At the r²SCAN ΔSCF on r²SCAN+rVV10 geometries level, a surface N atom (bonded to H and 3 Ga; level with the adsorbate-free surface's top heavy atom) beside reacted H2O2 (split into HO2 (on Ga) and H (on N)) on bare GaN(10-10) (coverage 1.01 per nm²) (remark: its lab check passed, but had no case like this; other products may be lower) shows an EB(N 1s) (adsorbate-free surface E_vac = 0, calibrated to one experimental line) of 402.74 eV, a ΔBE(N 1s) vs. the substrate peak of 0.95 eV, a N 1s core-level shift excluding final-state screening, relative to the same line of the substrate of 0.23 eV and a N 1s XPS shift due to final-state effects, measured from the substrate's own peak of 0.72 eV.